Calculated properties

r²SCAN+rVV10 run on wurtzite Al0.75Sc0.25N alloyed with Lu at 4.17% of the cation sites, no applied stress, one SQS realization with cell contents Al34Sc12Lu2N48 finished: average Born effective charge of Al perpendicular to the c axis = 2.62 e, mean Z*_zz of Al (z ∥ c) = 2.72 e, average Born effective charge of Sc perpendicular to the c axis = 3.00 e, mean Z*_zz of Sc (z ∥ c) = 3.27 e, average Born effective charge of Lu perpendicular to the c axis = 2.91 e, mean Z*_zz of Lu (z ∥ c) = 3.13 e
r²SCAN run on one excess Bi atom in hydrogenated a-SiCN at 39 at.% H, in the +2 charge state, mean over the most stable site of each cell (remark: this method missed its lab check; the glass is a bond-switching model) finished: nearest-neighbour distance from Bi = 2.17 angstrom
ωB97M-V//ωB97X-D3(BJ) run on electron-induced dipolar dissociation of gaseous MoOClI into O⁻ and MoClI⁺ (remark: not checked against measurements) finished: reaction threshold energy from thermochemistry at 0 K = 13.50 eV
LDA on r²SCAN+rVV10 geometries run on short-circuited metal-ferroelectric-metal capacitor of P4mm BaTiO3(001) with SrO-terminated SrRuO3(001) as the metal, 17 cation planes thick, ending in TiO2, cubic perovskite SrRuO3 strained to fit the film, abrupt single-domain model, with Hf in place of all the outermost cations at its top interface, at the bottom electrode (remark: the same calculation in r2SCAN+rVV10 missed its lab check; a band edge may be pinned at the Fermi level; includes any change in the interface's bonding) finished: Δφ_Bn on switching P from pointing toward the electrode to pointing away from it = 0.70 eV